DFT results

When Mn$_{3}$GeS$_{4}$ in I4/mmm, tetragonal (element: Mn) is calculated with PBEsol+U+V (U and V by linear response), the maximum atomic moment m$_{max}$ within PBEsol+U+V is 4.46 Bohr magnetons.